According to r²SCAN+U, SrCoP2O7 (P21/c) has a net magnetic moment of 0.0 μB/atom.
At the r²SCAN level, yttrium magnesium rhodium oxide (Y2MgRhO6) (P2_1/c, No. 14) shows a net magnetic moment of 0.0 μB/atom.